Relaxed structures from a DFT study of the reaction AsH3(g) → AsH2* + H* (dissociative adsorption; AsH2 goes to the Al adatom and H to the N rest atom) at an adatom and the nearest rest atom (bare Al and bare N) on clean AlN(000-1)-2×2 with Al adatoms

They can include metastable forms and reference structures, such as a clean host or a free molecule. Learned potentials proposed many of the starting structures, and made any amorphous part.

A slab (Al51AsH21N51), relaxed in r2SCAN+rVV10 with the first 45 atoms held:
124
Lattice="10.7519 0 0 -5.3759 9.3114 0 0 0 27.5" pbc="T T F"
H 0.842 0.057 6
H 2.317 0.795 6
H 7.594 2.252 6
H 6.218 3.161 6
H 7.692 3.899 6
H 2.218 5.356 6
H 0.842 6.265 6
H 2.317 7.003 6
H -3.158 8.459 6
N 1.792 0 6.337
N 7.168 3.104 6.337
N 1.792 6.208 6.337
H 7.168 0 6.707
H -0.896 1.552 6.707
H 4.48 1.552 6.707
H 1.792 3.104 6.707
H -0.896 4.656 6.707
H 4.48 4.656 6.707
H -3.584 6.208 6.707
H -0.896 7.76 6.707
H 4.48 7.76 6.707
Al 1.792 0 8.287
Al 7.168 0 8.287
Al -0.896 1.552 8.287
Al 4.48 1.552 8.287
Al 1.792 3.104 8.287
Al 7.168 3.104 8.287
Al -0.896 4.656 8.287
Al 4.48 4.656 8.287
Al -3.584 6.208 8.287
Al 1.792 6.208 8.287
Al -0.896 7.76 8.287
Al 4.48 7.76 8.287
N 3.584 0 8.875
N 8.96 0 8.875
N 0.896 1.552 8.875
N 6.272 1.552 8.875
N -1.792 3.104 8.875
N 3.584 3.104 8.875
N 0.896 4.656 8.875
N 6.272 4.656 8.875
N -1.792 6.208 8.875
N 3.584 6.208 8.875
N -4.48 7.76 8.875
N 0.896 7.76 8.875
Al 8.96 0.001 10.757
Al 0.897 1.55 10.751
Al 6.275 1.554 10.767
Al 3.583 3.105 10.757
Al 8.957 3.102 10.766
Al 0.899 4.657 10.766
Al 6.273 4.654 10.751
Al -1.793 6.208 10.757
Al 3.582 6.206 10.766
Al -4.477 7.76 10.766
Al 0.897 7.758 10.751
Al -1.795 9.31 10.766
N 1.786 0.01 11.386
N -0.883 1.553 11.381
N 4.48 1.551 11.354
N 1.785 3.093 11.382
N 7.162 3.115 11.384
N -0.895 4.655 11.354
N 4.493 4.657 11.382
N 1.786 6.218 11.385
N 7.161 6.197 11.382
N -0.883 7.76 11.381
N 4.481 7.758 11.354
N 1.785 9.3 11.38
Al 4.482 1.552 13.224
Al -0.897 4.653 13.225
Al 4.479 7.761 13.224
Al 1.784 0.015 13.272
Al -0.881 1.552 13.267
Al 1.784 3.089 13.268
Al 7.161 3.117 13.271
Al 4.497 4.656 13.269
Al 1.784 6.221 13.27
Al 7.159 6.193 13.269
Al -0.879 7.759 13.267
Al 1.785 9.298 13.268
N 8.959 0.003 13.815
N 6.275 1.552 13.816
N 3.583 3.107 13.818
N 8.958 3.1 13.816
N 0.901 4.655 13.819
N -1.794 6.211 13.817
N 3.582 6.204 13.819
N -4.477 7.76 13.819
N -1.793 9.308 13.819
N 0.896 1.552 14.021
N 6.272 4.656 14.021
N 0.895 7.758 14.018
Al 3.644 0.101 15.674
Al 6.176 1.551 15.674
Al 3.644 3.002 15.673
Al -1.743 3.188 15.675
Al 0.78 4.654 15.673
Al -1.735 6.106 15.672
Al 3.642 6.309 15.674
Al 6.154 7.76 15.674
Al 3.632 9.228 15.674
Al 0.882 1.552 16.006
Al 6.279 4.644 16.006
Al 0.903 7.771 16
N 4.49 1.552 16.255
N -0.9 4.649 16.25
N 4.474 7.768 16.255
N 7.23 0.107 16.427
N 9.73 1.552 16.432
N 7.231 2.995 16.432
N 1.854 3.208 16.428
N 4.358 4.656 16.429
N 1.852 6.103 16.429
N -3.524 6.313 16.428
N -1.017 7.759 16.429
N -3.522 9.206 16.429
Al 2.687 4.655 17.232
Al -2.688 7.758 17.231
Al 8.066 1.556 17.283
As 7.812 1.094 19.762
H 6.401 0.86 20.204
H 3.037 9.11 20.213
H 8.267 1.962 20.901

A slab (Al51AsH21N51), relaxed in r2SCAN+rVV10 with the first 45 atoms held:
124
Lattice="10.7519 0 0 -5.3759 9.3114 0 0 0 27.5" pbc="T T F"
H 0.842 0.057 6
H 2.317 0.795 6
H 7.594 2.252 6
H 6.218 3.161 6
H 7.692 3.899 6
H 2.218 5.356 6
H 0.842 6.265 6
H 2.317 7.003 6
H -3.158 8.459 6
N 1.792 0 6.337
N 7.168 3.104 6.337
N 1.792 6.208 6.337
H 7.168 0 6.707
H -0.896 1.552 6.707
H 4.48 1.552 6.707
H 1.792 3.104 6.707
H -0.896 4.656 6.707
H 4.48 4.656 6.707
H -3.584 6.208 6.707
H -0.896 7.76 6.707
H 4.48 7.76 6.707
Al 1.792 0 8.287
Al 7.168 0 8.287
Al -0.896 1.552 8.287
Al 4.48 1.552 8.287
Al 1.792 3.104 8.287
Al 7.168 3.104 8.287
Al -0.896 4.656 8.287
Al 4.48 4.656 8.287
Al -3.584 6.208 8.287
Al 1.792 6.208 8.287
Al -0.896 7.76 8.287
Al 4.48 7.76 8.287
N 3.584 0 8.875
N 8.96 0 8.875
N 0.896 1.552 8.875
N 6.272 1.552 8.875
N -1.792 3.104 8.875
N 3.584 3.104 8.875
N 0.896 4.656 8.875
N 6.272 4.656 8.875
N -1.792 6.208 8.875
N 3.584 6.208 8.875
N -4.48 7.76 8.875
N 0.896 7.76 8.875
Al 8.961 0 10.759
Al 0.897 1.551 10.751
Al 6.279 1.553 10.757
Al -1.792 3.103 10.768
Al 3.581 3.11 10.751
Al 0.898 4.658 10.771
Al 6.272 4.654 10.752
Al -1.792 6.206 10.759
Al 3.581 6.207 10.771
Al -4.479 7.76 10.768
Al 0.898 7.756 10.752
Al -1.796 9.306 10.757
N 4.481 1.55 11.333
N 1.789 0.01 11.385
N -0.883 1.552 11.382
N 1.787 3.092 11.383
N 7.16 3.111 11.384
N -0.896 4.654 11.362
N 4.493 4.654 11.383
N 1.785 6.22 11.388
N 7.161 6.196 11.381
N -0.884 7.764 11.382
N 4.481 7.759 11.362
N 1.783 9.303 11.382
Al 4.476 1.559 13.181
Al -0.887 4.656 13.241
Al 4.475 7.752 13.241
Al 1.776 0.019 13.267
Al -0.882 1.55 13.269
Al 1.779 3.088 13.272
Al 7.16 3.127 13.267
Al 4.5 4.659 13.272
Al 1.787 6.215 13.283
Al 7.163 6.194 13.269
Al -0.871 7.759 13.266
Al 1.78 9.289 13.266
N 3.593 0.019 13.82
N 8.948 0.006 13.818
N 6.251 1.553 13.82
N 3.594 3.086 13.817
N 8.952 3.095 13.819
N 0.905 4.65 13.821
N -1.792 6.221 13.818
N 3.584 6.197 13.82
N -4.468 7.762 13.819
N 0.893 1.546 14.019
N 6.279 4.656 14.018
N 0.893 7.764 14.023
Al 3.603 0.044 15.647
Al 6.224 1.557 15.647
Al 3.574 3.12 15.661
Al -1.727 3.204 15.675
Al 0.835 4.655 15.703
Al -1.729 6.107 15.674
Al 3.615 6.26 15.702
Al 6.153 7.754 15.675
Al 3.64 9.206 15.674
Al 0.902 1.583 16.017
Al 6.242 4.666 16.017
Al 0.921 7.717 16.024
N -0.878 4.656 16.229
N 4.471 7.744 16.228
N 4.469 1.57 16.259
N 7.217 0.117 16.439
N 9.733 1.548 16.428
N 7.223 2.99 16.438
N 1.862 3.206 16.425
N 4.356 4.646 16.425
N 1.858 6.093 16.427
N -3.519 6.312 16.428
N -1.022 7.776 16.439
N -3.513 9.206 16.438
H 4.46 1.587 17.28
Al 8.086 1.552 17.26
Al -2.699 7.741 17.26
Al 2.679 4.673 17.495
As 2.816 4.461 19.911
H 3.274 5.905 20.027
H 1.357 4.86 20.056
